When an O atom (bonded to 3 In and 1 Zn; 3.47 Å from the defect) at interstitial H (charge -1; as H on metal; nearest metals Zn at 1.8 Å, In at 1.8 Å, In at 2.8 Å, Ga at 2.9 Å and In at 3.0 Å) in non-crystalline In–Ga–Zn oxide with [In]:[Ga]:[Zn] = 4:1:1 is calculated with HSE06 on r2SCAN geometries (remark: such values missed their lab check; a learned potential made the glass; usually not the lowest form at this charge), the electric quadrupole coupling constant C_Q of the O-17 nucleus is 2.26 MHz.
We ran r²SCAN on an O atom (bonded to 1 In and 2 Ga at 1.89 to 2.22 Å) in non-crystalline In–Ga–Zn oxide with [In]:[Ga]:[Zn] = 1:4:1 (no defects, quench #2) (remark: such values missed their lab check; a learned potential made the glass) and found that its electric quadrupole coupling constant C_Q of the O-17 nucleus is 4.91 MHz and its electric-field-gradient (EFG) asymmetry η is 0.55.